{"compound": "LiSbBr4", "space_group": "#166", "method": "PBE+D3(BJ)", "D_calc [g/cm3]": 4.701, "mean nearest-neighbour distance [Å]": 2.832, "unit cell dimension a [Å]": 4.103, "unit-cell edge length c [Å]": 32.58, "mean distance d_avg of the 6 nearest atoms from the Sb site [Å]": 2.899}
{"compound": "molybdenum hydride (MoH)", "space_group": "#131", "method": "PBEsol", "D_calc [g/cm3]": 8.700, "mean nearest-neighbour distance [Å]": 1.819, "unit cell dimension a [Å]": 2.935, "unit-cell edge length c [Å]": 4.296, "mean distance d_avg of the 4 nearest atoms from the Mo site [Å]": 1.819}
{"compound": "LiBiHfZrO6", "space_group": "#82", "method": "PBE", "D_calc [g/cm3]": 7.224, "mean nearest-neighbour distance [Å]": 2.163, "unit cell dimension a [Å]": 5.684, "unit-cell edge length c [Å]": 8.275, "mean distance d_avg of the 4 nearest atoms from the Bi site [Å]": 2.421}
{"compound": "Fe3Ni2 intermetallic", "space_group": "#69", "method": "PBEsol", "D_calc [g/cm3]": 8.743, "mean nearest-neighbour distance [Å]": 2.401, "unit cell dimension a [Å]": 3.047, "unit-cell parameter b [Å]": 3.758, "unit-cell edge length c [Å]": 18.90, "mean distance d_avg of the 8 nearest atoms from the Ni site [Å]": 2.408}
{"compound": "vanadium gallium sulfide (V4GaS8)", "space_group": "#216", "system": "-1.2% strain applied along the [001] axis", "method": "PBE", "D_calc [g/cm3]": 3.844, "mean nearest-neighbour distance [Å]": 2.301, "minimum first-shell distance around S [Å]": 2.300, "largest S–ligand distance in the first coordination shell [Å]": 2.541, "strain averaged over the two transverse directions [%]": 0.349}
{"compound": "NiPt intermetallic", "space_group": "#166", "method": "PBEsol", "D_calc [g/cm3]": 16.21, "mean nearest-neighbour distance [Å]": 2.603, "unit cell dimension a [Å]": 2.677, "unit-cell edge length c [Å]": 12.56, "mean distance d_avg of the 12 nearest atoms from the Ni site [Å]": 2.640}
{"compound": "barium lead oxide (BaPbO3)", "space_group": "#194", "method": "PBEsol", "D_calc [g/cm3]": 7.495, "mean nearest-neighbour distance [Å]": 2.353, "unit cell dimension a [Å]": 5.923, "unit-cell edge length c [Å]": 5.724, "mean distance d_avg of the 6 nearest atoms from the Pb site [Å]": 2.200, "measured": "BaPbO3 (perovskite, Pm-3m): density = 8.3 g/cm³"}
{"compound": "iridium platinum aluminum arsenide (Ir2Pt2AlAs)", "space_group": "#99", "method": "PBEsol", "D_calc [g/cm3]": 15.78, "mean nearest-neighbour distance [Å]": 2.422, "unit cell dimension a [Å]": 3.891, "unit-cell edge length c [Å]": 6.094, "mean radius of the first coordination shell around the platinum site [Å]": 2.391}
{"compound": "Ti4VC2N3", "space_group": "#160", "method": "r2SCAN", "D_calc [g/cm3]": 5.356, "mean nearest-neighbour distance [Å]": 2.105, "unit cell dimension a [Å]": 3.002, "unit-cell edge length c [Å]": 36.75, "mean distance d_avg of the 6 nearest atoms from the V site [Å]": 2.098}
{"compound": "vanadium niobium molybdenum carbide (V2Nb2MoC5)", "space_group": "#166", "method": "PBE", "D_calc [g/cm3]": 7.217, "mean nearest-neighbour distance [Å]": 2.158, "unit cell dimension a [Å]": 3.074, "unit-cell edge length c [Å]": 37.41, "mean distance d_avg of the 6 nearest atoms from the V site [Å]": 2.123}
{"compound": "Mo2S3Te", "space_group": "#44", "method": "PBE+D3(BJ)", "D_calc [g/cm3]": 6.003, "mean nearest-neighbour distance [Å]": 2.450, "unit cell dimension a [Å]": 3.229, "unit-cell parameter b [Å]": 25.65, "unit-cell edge length c [Å]": 5.553, "mean distance d_avg of the 6 nearest atoms from the Mo site [Å]": 2.481}
{"compound": "NbW2Ge3Si3", "space_group": "#107", "method": "r2SCAN", "D_calc [g/cm3]": 9.640, "mean nearest-neighbour distance [Å]": 2.652, "unit cell dimension a [Å]": 3.285, "unit-cell edge length c [Å]": 24.35, "mean distance d_avg of the 10 nearest atoms from the Nb site [Å]": 2.709}
{"compound": "Hg4Se3Te", "space_group": "#156", "method": "PBEsol", "D_calc [g/cm3]": 7.960, "unit cell dimension a [Å]": 4.413, "mean distance d_avg of the 4 nearest atoms from the Hg site [Å]": 2.705}
{"compound": "cadmium zinc oxide (CdZnO2)", "space_group": "#129", "method": "rev-vdW-DF2", "D_calc [g/cm3]": 6.079, "mean nearest-neighbour distance [Å]": 2.138, "unit cell dimension a [Å]": 4.095, "unit-cell edge length c [Å]": 6.834, "mean distance d_avg of the 4 nearest atoms from the Cd site [Å]": 2.194}
{"compound": "GaIn2N3", "space_group": "P3m1", "method": "PBEsol", "D_calc [g/cm3]": 6.702, "mean nearest-neighbour distance [Å]": 2.045, "unit cell dimension a [Å]": 3.416, "unit-cell edge length c [Å]": 16.74, "mean distance d_avg of the 4 nearest atoms from the In site [Å]": 2.130}
{"compound": "CsMoIn2F6", "space_group": "Fm-3m", "method": "r2SCAN", "D_calc [g/cm3]": 4.354, "mean nearest-neighbour distance [Å]": 2.383, "unit cell dimension a [Å]": 9.558, "mean distance d_avg of the 6 nearest atoms from the Cs site [Å]": 2.737}